Simulation summary

| Compound | Space group | System | Functional | Surface formation energy [J/m^2] |
|---|---|---|---|---|
| tetragonal BaLa2Zn3 | P4/mmm | (110) facet, 10.7 Å slab | PET-MAD-S 1.6 (machine-learned potential) | 0.66 |